{"compound": "La2FeP2Se", "space_group": "P-6m2, hexagonal", "method": "DFT-LDA", "net magnetic moment [μB per atom]": 0.67}
{"compound": "Sr2TiMoO6", "space_group": "I4/m", "system": "-1.5% uniaxial strain along [100]", "method": "DFT (PBE)", "remark": "doubtful", "net magnetic moment [μB per atom]": 0.03}